First-principles data

SrLuSi4N7 [P63mc]
functional: r2SCAN meta-GGA
enthalpy of formation: -1.49 eV atom⁻¹

VFeRhPd [P4mm, #99]
functional: r2SCAN meta-GGA
enthalpy of formation: -0.22 eV atom⁻¹